Simulation summary

[PBE] Al₂GaAs₃ in Cmcm, under an applied pressure of 4 GPa: maximum first-shell bond length around gallium = 2.474 Å, change in cell volume = -5.872 %
[PBEsol] Ga₂In₄P₃Sb₃ in Cm, -1.6% isotropic strain within the (001) plane: maximum first-shell bond length around gallium = 2.668 Å, relative change in the (001) interplanar spacing = 1.407 %
[PBEsol] ordered Ga₀.₅Al₀.₅N in Pm, -2.4% isotropic strain within the (010) plane: maximum first-shell bond length around gallium = 1.933 Å, relative change in the (010) interplanar spacing = 1.750 %
[PBE] Ga₃AsSb₂ in Imm2, uniaxially strained by -2.4% along [100]: maximum first-shell bond length around gallium = 2.686 Å, average transverse strain = 0.519 %
[PBEsol] ordered Ga₀.₇₅Al₀.₂₅N in Cm, uniaxially strained by -1.5% along [001]: maximum first-shell bond length around gallium = 1.958 Å, average transverse strain = 0.375 %
[LDA] ordered Ga₀.₅Al₀.₅Sb in Cm, uniaxially strained by +1.6% along [001]: maximum first-shell bond length around gallium = 2.645 Å, average transverse strain = -0.464 %
[PBE] GaInO₃ in Cm, -1.5% isotropic strain within the (100) plane: maximum first-shell bond length around gallium = 2.153 Å, relative change in the (100) interplanar spacing = 2.659 %
[PBEsol] Ga₂InAs₃ in Imm2, under an applied pressure of 0.5 GPa: maximum first-shell bond length around gallium = 2.464 Å, change in cell volume = -0.780 %
[PBE] InGa3As2Sb2 in Pm, -3% biaxial strain in the (001) plane: maximum first-shell bond length around gallium = 2.712 Å, relative change in the (001) interplanar spacing = 1.689 %
[PBE+D3(BJ)] SbGaSe2Te in Pm, +4.5% uniaxial strain along [100]: maximum first-shell bond length around gallium = 3.419 Å, average transverse strain = -1.197 %
[PBE] ordered In₀.₂₅Ga₀.₂₅Al₀.₅N in Cm, uniaxially strained by +1.5% along [001]: maximum first-shell bond length around gallium = 2.064 Å, average transverse strain = -0.372 %
[PBEsol] ordered In₀.₄Ga₀.₆As in C2, uniaxially strained by -2.4% along [100]: maximum first-shell bond length around gallium = 2.465 Å, average transverse strain = 0.770 %